First-principles data

Formula; Symmetry; Case; Theory; Remark; γ_surf [J m⁻²]; measured
ZrMoSi(101) slab; Pnma, orthorhombic; -; DFT (r2SCAN); -; 2.35; -
ScMgIn(151) slab; Cmmm, orthorhombic; -; DFT (r2SCAN); -; 1.08; -
Cu2InGaTe4; I-4; (102) surface; DFT (r2SCAN); -; 0.39; -
LiNdS2(10-17) slab; R-3m, rhombohedral; -; DFT (r2SCAN); -; 0.45; -
NbMo2Al(001) slab; P42/mmc, tetragonal; different surface termination; DFT (r2SCAN); -; 2.71; -
SmMgIn; P-62m; (21-31) surface; DFT (r2SCAN); -; 1.12; -
CsCl-type TiZn(210) slab; -; -; DFT (r2SCAN); -; 2.22; -
B2 RhZn(110) slab; -; -; DFT (r2SCAN); -; 1.89; -
B2 YIn(100) slab; Pm-3m, cubic; -; DFT (r2SCAN); -; 1.23; -
CrB-type ZrCo(010) slab; -; -; DFT (r2SCAN); -; 1.60; -
antiperovskite Ca3SnO(110) slab; -; -; DFT (PBE); -; 0.84; -
ScCuSn; P63mc; (0001) surface; DFT (r2SCAN); -; 1.55; -
Ca2TiO4(211) slab; Fd-3m, cubic; -; DFT (r2SCAN); -; 0.99; -
tetragonal TiIr(101) slab; -; -; DFT (PBE); -; 1.73; -
tetragonal Mo2B; I4/mcm; (211) surface; DFT (r2SCAN); -; 3.08; -
Ti2NbAl(001) slab; I4/mmm, tetragonal; -; DFT (r2SCAN); -; 2.00; -
cubic BaF2(110) slab; -; -; DFT (r2SCAN); -; 0.46; BaF2 (Fm-3m): surface energy 0.28 J/m² (single crystal, solid-vapour)
ScHfCu2(111) slab; Fm-3m, cubic; -; DFT (r2SCAN); -; 1.68; -
chalcopyrite CuGaTe2(111) slab; -; -; DFT (r2SCAN); may be polar; 0.48; -
W4CoSi; I422; (110) surface; DFT (r2SCAN); -; 3.20; -
antiperovskite Ba3SnO; Pm-3m; (211) surface; DFT (PBE); -; 0.49; -
pyrochlore Y2Ti2O7; Fd-3m; (110) surface; DFT (r2SCAN); -; 1.30; -
Ta4CoIr(110) slab; I422, tetragonal; without spin polarization; DFT (r2SCAN); -; 2.86; -
alpha-MoSi2(101) slab; -; -; DFT (r2SCAN); -; 2.34; -